Calculated properties

| Crystal | Symmetry | System | Functional | Remark | Result |
|---|---|---|---|---|---|
| Bi12RhTa2ReO28 | P1 | (110) surface | r²SCAN | may be polar | surface energy 0.6 J/m2 |
| KNdTeSe | No. 160 | neutral Se vacancy (VSe), at the Se-rich extreme | r2SCAN+rVV10 | - | formation energy 5.0 eV |
| Ca$_{2}$IrTaO$_{6}$ | No. 14 | - | GGA-PBEsol | - | formation energy -2.5 eV/atom |
| YOsIr | R-3m | (0001) surface | r²SCAN | - | surface energy 2.1 J/m2 |
| ZnGeN$_{2}$ (zinc germanium nitride) | No. 115 | (110) facet | r²SCAN | may be polar | surface energy 2.3 J/m2 |
| HfGa | No. 63 | (101) facet | GGA-PBEsol | - | work function 4.7 eV |
| GaAlN2 | Pna21 | - | an optimally tuned hybrid (PBE-based, with a spin-orbit correction) | - | calculated excess of the least direct gap over the band gap, by the optimally tuned hybrid 0.00 eV |
| Ba2AgP | R-3m | - | r²SCAN | - | shear modulus 13 GPa; Young's modulus 32 GPa |
| Mo$_{3}$GaSi$_{5}$ | No. 62 | - | r²SCAN | - | magnetic moment 0.0 μB/atom |
| Sc$_{2}$SiSe | No. 63 | neutral Se vacancy (VSe) | r²SCAN | - | change of the net moment by a vacancy 0.00 μB |
| In2SeS2 | Cm | - | r²SCAN | - | density 4.87 g/cm³; energy above competing phases 34 meV/atom; cohesive energy 3.35 eV/atom |
| BaIr2Ga4Ge | I4/mcm | - | r²SCAN | - | density 8.09 g/cm³; cohesive energy 4.13 eV/atom; states at Fermi level 0.317 per eV per atom |
| RbCu2VSe2S2 | Ama2 | (010) surface | r²SCAN | - | ionization potential 4.2 eV |
| Pb$_{3}$Ta$_{2}$S$_{4}$ | No. 166 | - | vdW-DF3-opt2 | - | volume 23 Å³/atom |
| Hf$_{5}$Pb$_{2}$C$_{3}$ | No. 139 | - | r²SCAN | - | volume 18 Å³/atom |
| Ti$_{3}$NiSi$_{3}$ | No. 12 | (001) facet, nonmagnetic calculation | r²SCAN | - | work function 4.2 eV |
| Mg$_{3}$NiGa$_{3}$ | No. 12 | - | r²SCAN | - | magnetic moment 0.0 μB/atom |
| BaPbAlSbO6 | F-43m | - | r²SCAN | - | shear modulus 98 GPa; Young's modulus 246 GPa |
| Pt$_{5}$Al | No. 189 | - | r²SCAN | - | formation energy -0.4 eV/atom |
| Ba$_{2}$PdPb | No. 11 | (101) facet | GGA-PBEsol | - | work function 2.5 eV |
| K4BaY6S12 | C2/m | - | HSE | - | calculated band gap 3.2 eV |
| TlDyS$_{2}$ | No. 166 | start: r²SCAN | GW (G₀W₀@r2SCAN) | 4f levels left out | calculated band gap 2.6 eV |
| AlRhO$_{3}$ | No. 161 | - | r²SCAN | - | electronic permittivity by r2SCAN 6.96 |
| Na$_{2}$HfO$_{3}$ (sodium hafnate) | No. 12 | - | r²SCAN | - | volume 12 Å³/atom |